Simulation summary

Within hybrid DFT (HSE06), Li3SmAs2 (P-3m1) (remark: 4f levels left out) is found to have a calculated smallest direct gap of 1.46 eV.

Within hybrid DFT (HSE06), K2F3 (Imma) is found to have a calculated smallest direct gap of 2.97 eV.

KEu2I5 (P2_1/c) was studied in r2SCAN+rVV10, where its calculated smallest direct gap equals 1.38 eV and its calculated E_g (with SOC) equals 1.08 eV.

CsTlVS3 (P-1) was studied in hybrid DFT (HSE06), where its calculated smallest direct gap equals 2.07 eV, its calculated E_g (with SOC) equals 1.89 eV and its calculated smallest same-k valence-to-conduction gap with SOC equals 2.05 eV.

Ca2CoRhO6 (P-1) was studied in hybrid DFT (HSE06), where its calculated smallest direct gap equals 0.87 eV.

La3SiO2N3 (Fmm2) was studied in hybrid DFT (HSE06), where its calculated smallest direct gap equals 2.51 eV and its calculated E_g (with SOC) equals 2.45 eV.

Na2Li2TiS4 (I-42m) was studied in hybrid DFT (HSE06), where its calculated smallest direct gap equals 3.96 eV and its calculated E_g (with SOC) equals 3.74 eV.

AgAlTe2 (Pmn2_1) was studied in hybrid DFT (HSE06), where its calculated smallest direct gap equals 0.79 eV, its calculated E_g (with SOC) equals 0.68 eV and its calculated smallest same-k valence-to-conduction gap with SOC equals 0.73 eV. When AgAlTe2 (chalcopyrite, I-42d) is measured, the band gap is 2.2 eV and the band gap is 2.27 eV (direct).

KSn2(PO4)3 (R-3c) was studied in hybrid DFT (HSE06), where its calculated smallest direct gap equals 5.34 eV, its calculated E_g (with SOC) equals 5.34 eV and its calculated smallest same-k valence-to-conduction gap with SOC equals 5.34 eV.

ErMn2O5 (Pbam) was studied in hybrid DFT (HSE06) (remark: 4f levels left out), where its calculated smallest direct gap equals 3.10 eV.

Within hybrid DFT (HSE06), C19H16N2O (P-1) is found to have a calculated smallest direct gap of 3.63 eV and a calculated E_g (with SOC) of 3.61 eV.

Tl4UO5 (I4/m) was studied in hybrid DFT (HSE06), where its calculated smallest direct gap equals 2.77 eV, its calculated E_g (with SOC) equals 2.32 eV and its calculated smallest same-k valence-to-conduction gap with SOC equals 2.60 eV.

InGeO3 (P-31m) was studied in hybrid DFT (HSE06), where its calculated smallest direct gap equals 3.03 eV and its calculated E_g (with SOC) equals 2.74 eV.

Cu3VSe2S2 (Cmm2) was studied in hybrid DFT (HSE06), where its calculated smallest direct gap equals 2.16 eV and its calculated E_g (with SOC) equals 1.77 eV.

LuCmTe3 (Cmcm) was studied in hybrid DFT (HSE06), where its calculated smallest direct gap equals 0.54 eV.

Within DFT (r2SCAN), In12Ga4Rh2O15 (Pmn2_1) is found to have a calculated smallest direct gap of 2.01 eV.

Within hybrid DFT (HSE06), La2TiP2N6 (R-3m) is found to have a calculated smallest direct gap of 2.29 eV and a calculated E_g (with SOC) of 1.95 eV.

Within hybrid DFT (HSE06), SrCa3N2Br2 (Pm) is found to have a calculated smallest direct gap of 3.32 eV and a calculated E_g (with SOC) of 3.32 eV.

Within hybrid DFT (HSE06), LaCoIrO6 (P312) is found to have a calculated smallest direct gap of 1.73 eV.

Within hybrid DFT (HSE06), NaH2AsO4·H2O (P2_1/m) is found to have a calculated smallest direct gap of 6.17 eV and a calculated E_g (with SOC) of 6.12 eV.

Within hybrid DFT (HSE06), Ra2YbBiO6 (Fm-3m) is found to have a calculated smallest direct gap of 3.16 eV.

Within hybrid DFT (HSE06), KRhRuCl6 (P312) is found to have a calculated smallest direct gap of 2.10 eV and a calculated E_g (with SOC) of 1.96 eV.

Within hybrid DFT (HSE06), HgV2O6 (Pbca) is found to have a calculated smallest direct gap of 3.42 eV, a calculated E_g (with SOC) of 3.37 eV and a calculated smallest same-k valence-to-conduction gap with SOC of 3.40 eV.

Na4TiO4 (P-1) was studied in hybrid DFT (HSE06), where its calculated smallest direct gap equals 5.01 eV and its calculated E_g (with SOC) equals 4.95 eV.

Within hybrid DFT (HSE06), Rb4Pb9 (P2_1/m) is found to have a calculated smallest direct gap of 0.60 eV, a calculated E_g (with SOC) of 0.69 eV and a calculated smallest same-k valence-to-conduction gap with SOC of 0.71 eV.

C24H20N2O10 (P1) was studied in hybrid DFT (HSE06), where its calculated smallest direct gap equals 3.28 eV and its calculated E_g (with SOC) equals 3.26 eV.

Cs2Cu2VTe4 (C222) was studied in hybrid DFT (HSE06), where its calculated smallest direct gap equals 1.04 eV.

C10H18N4O3 (Cmcm) was studied in hybrid DFT (HSE06), where its calculated smallest direct gap equals 3.88 eV and its calculated E_g (with SOC) equals 3.86 eV.

Within hybrid DFT (HSE06), La2NiPdO6 (P2_1/c) is found to have a calculated smallest direct gap of 2.83 eV.

Within hybrid DFT (HSE06), FrKMnBr4 (P2_1/m) is found to have a calculated smallest direct gap of 4.59 eV and a calculated E_g (with SOC) of 4.53 eV.

Within r2SCAN+rVV10, C2H4N6O (Pnn2) is found to have a calculated smallest direct gap of 4.24 eV.

Within GW (G₀W₀@r2SCAN), Bi4As2Se3 (P-3m1) is found to have a calculated smallest direct gap of 0.60 eV, a renormalisation factor Z at the valence-band maximum of 0.75 and a quasiparticle residue at the bottom of the conduction band of 0.78.